First-principles data

PBEsol gives a neutral missing H atom in Cs3H2F (P-3m1, trigonal) (calculated in a cell of 24 atoms) a total spin moment per cell of 1 μ_B and a largest local spin magnetic moment μ_spin of 0.023 μ_B.

LDA predicts that a neutral B-on-S antisite (site 1 of 3) in Ag2SbBS4 (Pmn21) (32-atom cell) has a total spin moment per cell of 0.925 μ_B and a largest local spin magnetic moment μ_spin of 0.127 μ_B.

N12 predicts that Mo-site Bi (site 2 of 3) in WMo3S7Te (Pm, monoclinic) (1 in every 12 substituted) (remark: doubtful: the moment doesn't fit the electron count, so bands are partly filled on this k-mesh) has a total spin moment per cell of 0.544 μ_B and a largest local spin magnetic moment μ_spin of 0.057 μ_B.

vdW-DF gives a neutral missing H atom (site 3 of 3) in SrMg2H6 (P4/mmm, tetragonal) (calculated in a cell of 72 atoms) (remark: doubtful: a missing or small moment may come from starting with too little spin, or none) a total spin moment per cell of 0.000 μ_B and a largest local spin magnetic moment μ_spin of 0.000 μ_B.

SCAN+rVV10 predicts that Fe substituting for S (site 1 of 3) in ZrS3 (P21/m) (4.17% Fe) has a total spin moment per cell of 2 μ_B and a largest local spin magnetic moment μ_spin of 2.538 μ_B.

r2SCAN+D3(BJ) predicts that Br-site Se in Y2O2BrI (P4mm, tetragonal) (1 in every 4 substituted) has a total spin moment per cell of 1 μ_B.

TASK predicts that a neutral missing Al atom (site 3 of 3) in InGaAl3N5 (Cm, monoclinic) (calculated in a cell of 30 atoms) has a total spin moment per cell of 3 μ_B and a largest local spin magnetic moment μ_spin of 0.548 μ_B.

PBEsol predicts that In-site Cu in indium orthovanadate-V (1 in every 4 substituted) has a total spin moment per cell of 2 μ_B and a largest local spin magnetic moment μ_spin of 0.820 μ_B.

LDA gives a neutral missing Rb atom (16-fold site) in Rb2NiAs2 (Cmcm, orthorhombic) (calculated in a cell of 30 atoms) a total spin moment per cell of 1 μ_B and a largest local spin magnetic moment μ_spin of 0.215 μ_B.

mTASK gives Li-site Mg in dilithium peroxide (LiO) (C2/m, monoclinic) (x_Mg = 12.5%) a total spin moment per cell of 1 μ_B and a largest local spin magnetic moment μ_spin of 0.482 μ_B.

PBEsol gives Li-site Co in lithium niobite (LiNbO2) (P6_3/mmc, hexagonal) (1 in every 8 substituted) a total spin moment per cell of 2 μ_B and a largest local spin magnetic moment μ_spin of 1.857 μ_B.

r2SCAN+D3(BJ)-ATM predicts that Bi-site Ge in K2AuBi (Cmcm, orthorhombic) (1 in every 8 substituted) has a total spin moment per cell of 1 μ_B and a largest local spin magnetic moment μ_spin of 0.223 μ_B.

rVV10 predicts that Ge-site Cd in orthorhombic copper metagermanate (1 in every 6 substituted) (remark: not the ground state) has a total spin moment per cell of 4 μ_B and a largest local spin magnetic moment μ_spin of 0.586 μ_B.

r2SCAN predicts that a neutral missing Se atom (site 2 of 2) in CsRbY2Se4 (P-6m2, hexagonal) (calculated in a cell of 32 atoms) has a total spin moment per cell of 0.000 μ_B and a largest local spin magnetic moment μ_spin of 0.000 μ_B.

HSE06 predicts that S-site Mo in gallium monosulfide (GaS) (R-3m, rhombohedral) (1 in every 14 substituted) has a total spin moment per cell of 2 μ_B and a largest local spin magnetic moment μ_spin of 1.832 μ_B.

r2SCAN+D3(BJ)-ATM predicts that Zn-site Hf in chalcopyrite zinc tin diphosphide (1 in every 8 substituted) (remark: doubtful: the moment doesn't fit the electron count, so bands are partly filled on this k-mesh) has a total spin moment per cell of 0.603 μ_B and a largest local spin magnetic moment μ_spin of 0.156 μ_B.

r2SCAN predicts that Al substituting for Se in Cs2SeF2Cl4 (I4/mmm) (1 in 4) (remark: doubtful: the moment doesn't fit the electron count, so bands are partly filled on this k-mesh) has a total spin moment per cell of 0.758 μ_B and a largest local spin magnetic moment μ_spin of 0.064 μ_B.

r2SCAN+D3(BJ) predicts that Au substituting for Se (site 2 of 2) in SeO2 (Pmc21) (1 in 8) has a total spin moment per cell of 1 μ_B and a largest local spin magnetic moment μ_spin of 0.355 μ_B.

TASK predicts that Pt-site In in Ba4PtO6 (R-3c, rhombohedral) (1 in every 4 substituted) (remark: doubtful) has a total spin moment per cell of 0.930 μ_B.

PBEsol predicts that Mn substituting for Ru in NaCa3RuO6 (R-3c) (1 in 4) (remark: not the ground state) has a total spin moment per cell of 11 μ_B and a largest local spin magnetic moment μ_spin of 2.414 μ_B.

TASK gives As substituting for Se (next to 4 Cd) in BeCd4Se5 (I-4) (1 in 15) a total spin moment per cell of 0.999 μ_B and a largest local spin magnetic moment μ_spin of 0.276 μ_B.

TASK predicts that a neutral native vanadium interstitial in InMnVF6 (P312, trigonal) (calculated in a cell of 27 atoms) has a total spin moment per cell of 26 μ_B and a largest local spin magnetic moment μ_spin of 4.685 μ_B.

HSE06 gives Ni-site Sb (site 1 of 2) in CaNi4O8 (R-3m, rhombohedral) (x_Sb = 25%) a total spin moment per cell of 3 μ_B and a largest local spin magnetic moment μ_spin of 0.907 μ_B.

r2SCAN predicts that Mn substituting for Cu in CuAl7 (P4/mmm) (1 in 8) (remark: doubtful) has a total spin moment per cell of 3.23 μ_B.

LDA predicts that a neutral missing Cu atom (site 2 of 2) in AgCu4F8 (C2/m, monoclinic) (calculated in a cell of 26 atoms) has a total spin moment per cell of 6.346 μ_B and a largest local spin magnetic moment μ_spin of 0.638 μ_B.

r2SCAN predicts that O-site As in gamma-dimagnesium silicate (1 in every 16 substituted) has a total spin moment per cell of 1 μ_B and a largest local spin magnetic moment μ_spin of 0.344 μ_B.

HSE06 predicts that Sn-site Mg in rutile stannic oxide (P4_2/mnm, tetragonal) (1 in every 8 substituted) (remark: doubtful) has a total spin moment per cell of 0.500 μ_B and a largest local spin magnetic moment μ_spin of 0.103 μ_B.

r2SCAN predicts that a neutral Te antisite on the Pd site (site 1 of 5) in CrPd14Te (P4/mmm, tetragonal) (calculated in a cell of 32 atoms) (remark: doubtful) has a total spin moment per cell of 6.132 μ_B.

LDA+U gives vanadium-site Ni (4-fold site) in β-vanadia (P2_1/m, monoclinic) (1 in every 8 substituted) a total spin moment per cell of 1.001 μ_B and a largest local spin magnetic moment μ_spin of 0.580 μ_B.

HSE06 gives a neutral missing O atom (5-fold site) in Ba3LaFe2O9 (P-3m1, trigonal) (calculated in a cell of 30 atoms) a total spin moment per cell of 14 μ_B and a largest local spin magnetic moment μ_spin of 3.635 μ_B.

PBEsol predicts that Fe-site Ru in L12 Fe3Ge (1 in every 24 substituted) (remark: doubtful) has a total spin moment per cell of 49.4 μ_B.

LDA gives a neutral Ga-on-Si antisite (site 2 of 2) in CuGaSi2O6 (R3) (40-atom cell) (remark: doubtful) a total spin moment per cell of 0.000 μ_B and a largest local spin magnetic moment μ_spin of 0.000 μ_B.